Calculated properties

According to ωB97M-V//r2SCAN+rVV10, CF2 on the clean SrO-terminated tetragonal SrTiO3(001) surface (coverage 0.83 per nm², reacted: split into CO (with O from the surface, on Sr), F (on Sr and Ti) and F (on Sr), 2 C-F bonds opened) (remark: not checked against measurements; the real surface's reconstruction is left out; other products may be lower) has a reactive adsorption energy from the gas (negative if exothermic) of -5.00 eV. According to rev-vdW-DF2//r2SCAN+rVV10, HBr on clean GaP(110) (coverage 0.80 per nm², reacted: split into Br (on Ga) and H (on P), 1 Br-H bond opened) (remark: the same calculation in r2SCAN+rVV10 missed its lab check; other products may be lower) has a reactive adsorption energy from the gas (negative if exothermic) of -1.55 eV. According to rev-vdW-DF2//r2SCAN+rVV10, CoCp(CO)2 adsorbed on aminated monoclinic HfO2(001), with 3.8 bridging NH2 and 3.8 bridging OH per nm² (coverage 0.95 per nm², reacted: CoC7H7NO2 (with NH2 from the surface, on Hf)) (remark: not checked against measurements; the surface is metastable, as it has a lower form; other products may be lower) has a reactive adsorption energy from the gas (negative if exothermic) of -0.54 eV. According to HSE06-D3//r2SCAN+rVV10, acetylacetone (enol) adsorbed on hydroxylated monoclinic ZrO2(-111), with 2.3 terminal OH, 2.3 bridging OH and 2.3 H2O per nm² (coverage 0.75 per nm², reacted: split into C5H7O2 (on Zr) and H (on O), 1 O-H bond opened) (remark: not checked against measurements; other products may be lower) has a reactive adsorption energy from the gas (negative if exothermic) of -1.59 eV.